{"compound": "Tl4Sr5O7", "space_group": "P21/m, monoclinic", "method": "r²SCAN", "volume [Å³ per atom]": 20.0}
{"compound": "SrSn2Bi", "space_group": "R-3m, rhombohedral", "method": "r²SCAN+rVV10", "volume [Å³ per atom]": 30.3}